{"formula": "TiN(111), with a full layer of O in the places of the next N, after adsorbing 6.5 F per nm²", "case": "reaction HF(g) → F(surface) + 1/2 H2(g), periodic surface cell, 0.93 nm² in area", "xc": "rev-vdW-DF2//r2SCAN+rVV10", "remark": "not checked against measurements; a rebuilt layer, which a real surface needn't reach", "mean energy of reaction for building up this coverage from zero [eV]": -0.81}
{"formula": "hydroxylated rutile SnO2(110), with 4.7 terminal OH and 4.7 bridging OH per nm², after replacing 7.0 OH per nm² by F", "case": "reaction OH(surface) + 1/2 F2(g) → F(surface) + 1/2 O2(g) + 1/2 H2(g), 1.29 nm² cell", "xc": "rev-vdW-DF2//r2SCAN+rVV10", "remark": "not checked against measurements; sensitive to the slab's thickness", "mean energy of reaction for building up this coverage from zero [eV]": -0.33}
{"formula": "rearranged bare (0001) surface of β-Si3N4 after fluorine replaces 2.7 nitrogen atoms per square nanometer in a ratio of 3 F to one N", "case": "reaction N(surface) + 3 HF(g) → 3 F(surface) + NH3(g), periodic surface cell, 1.50 nm² in area", "xc": "rev-vdW-DF2//r2SCAN+rVV10", "remark": "not checked against measurements; a rebuilt layer, which a real surface needn't reach; its edge-sharing tetrahedra may be unusually reactive; this coverage is unstable against its neighbours, or a lower structure was missed", "mean energy of reaction for building up this coverage from zero [eV]": -6.87, "average reaction energy from 2.0 per nm² to this coverage [eV]": -2.23}
{"formula": "m-HfO2(-111), initially bare, θ(HF) = 6.9 nm⁻²", "case": "reaction HF(g) → HF(surface, split or whole), periodic surface cell, 1.31 nm² in area", "xc": "rev-vdW-DF2//r2SCAN+rVV10", "remark": "not checked against measurements; a rebuilt layer, which a real surface needn't reach", "mean energy of reaction for building up this coverage from zero [eV]": -1.65, "average reaction energy from 5.3 per nm² to this coverage [eV]": -1.42}